DFT results

Compound, Symmetry, System, Method, Remark, Surface energy γ [J m⁻²]
UHfNb2C4, R3m, (01-18) face, DFT (r2SCAN), -, 1.53
V3Si2O8, Cmce, (120) face, r²SCAN+rVV10, may be polar, 1.82